DFT results

Calculations on Sn2TiS3Se3 (space group P3m1) with r2SCAN+D3(BJ) yield a volume per atom of 23.4 Å^3/atom.